DFT results

Within r2SCAN+rVV10, NbTi2Ru in P4/mmm is found to have an E_f of -0.40 eV per atom.

NiAs-type chromium(II) sulfide (on the lattice of NbS) was studied in HSE06 (remark: doubtful; without LO-TO splitting), where its top zone-centre optical mode equals 286 cm-1.

NbS in Pm-3m was studied in LDA (remark: without LO-TO splitting), where its top zone-centre optical mode equals 410 cm-1.

Ag2CdGeS4 in I-42m (-1% uniaxial strain along [100]) was studied in r2SCAN, where its strain energy equals 0.200 meV/atom and its σ (uniaxial, tension positive) equals -0.276 GPa.